DFT results

Formula  Symmetry  Method  Net magnetic moment [μB/atom]
Co2Gd3Ge4  C2/m  DFT-r2SCAN  0.00
InO4Pu  Cmmm  DFT-r2SCAN  0.00
CrO6ReSr  P312  r2SCAN+U  0.00
MgMnO5Si  P-1  r2SCAN+U  0.00
Ce3PN5  I4/mcm  DFT-r2SCAN  0.22
Ga2MgSr6  Immm  DFT-r2SCAN  0.12
I8Mn3Sr  R-3m  r2SCAN+U+rVV10  0.00
CClU  C2/m  r2SCAN+rVV10  0.00
GeMnNb  P4/nmm  DFT-r2SCAN  0.79
Br6SrTlU  P-31c  r2SCAN+U  0.33
Ca3Co4O9  P1  r2SCAN+U  0.00
Br12Mn5Pb  C2/m  r2SCAN+U+rVV10  0.28
Ti4Co  I4/m  DFT-r2SCAN  0.00
ScZrInAl  P4mm  DFT-r2SCAN  0.13
As4Cu3Mg3O16  P2_1/c  r2SCAN+U  0.04
NaIn2WF8  C2/m  r2SCAN+U  0.00
MnS2Zn  P3m1  DFT-r2SCAN  0.00
NaO8Tc2Tl3  C2/m  DFT-r2SCAN  0.14
Ag2O4Y  C2/c  DFT-r2SCAN  0.00
NiO4VZn  C222_1  r2SCAN+U  0.00
F3Gd2N  Ibam  DFT-r2SCAN  0.00
BaPu(PO4)2  C2/m  DFT-r2SCAN  0.33
Fe2O5Pd  C2/c  r2SCAN+U  0.00
FeIr2Pd  R-3m  DFT-r2SCAN  0.77
CoRu3  Pmmn  DFT-r2SCAN  0.00
Ca2HfK3O6  C2/m  DFT-r2SCAN  0.08
Rh2NiGa  P4/mmm  DFT-r2SCAN  0.47
AlGa3U2  P6_3/mmc  DFT-r2SCAN  0.00
CuMoC2O4NH5  P-1  DFT-r2SCAN  0.00
EuGe2O5  C2/c  DFT-r2SCAN  0.86
F6NaNiRu  C2/m  r2SCAN+U  0.11
Na2CdUCl8  P2/m  r2SCAN+U  0.17